DFT results

| compound | symmetry | theory | remark | E − E(P-6m2 order, 12% unlike pairs) [meV per atom] |
|---|---|---|---|---|
| CrMoP2 | P-3m1 | OFR2 | doubtful: it includes the strain energy of another functional's geometry | -2.253 |